Compound & Space group & Method & Remark & Formation energy [eV per atom] \\
\hline
trigonal MgYZnGe$_{2}$ & P3m1, no. 156 & r²SCAN & - & -0.49 \\
tetragonal SrYRu$_{2}$Si$_{2}$ & P4mm, no. 99 & HSE06 & - & -0.80 \\
hexagonal Mg$_{2}$Mn$_{3}$O$_{8}$ & P6$_{3}$mc, no. 186 & LDA & doubtful: it includes the strain energy of another functional's geometry & -2.31 \\
orthorhombic Nb$_{3}$Au & Cmmm, no. 65 & PET-MAD-S 1.6 (machine-learned potential) & - & -0.07 \\
VMnZn & I4mm & r²SCAN & - & 0.04 \\
orthorhombic Rb$_{2}$PtTe$_{2}$ & Immm, no. 71 & r²SCAN & - & -0.97 \\
tetragonal CaAg$_{2}$Ge$_{2}$ & I4/mmm, no. 139 & r²SCAN & - & -0.32 \\
SrMg2As2 & I4/mmm & PBEsol & - & -0.85 \\
tetragonal Na$_{2}$BaSnO$_{4}$ & I-42m, no. 121 & RPA@r2SCAN & - & -2.14 \\
hexagonal Cd$_{6}$SeS$_{5}$ & P-62m, no. 189 & WC & doubtful: it includes the strain energy of another functional's geometry & -0.49 \\
NaRhSe2 & R3m & r²SCAN & - & -0.77 \\
TaNbSb2O10 & Amm2 & r2SCAN+D3(BJ) & - & -2.07 \\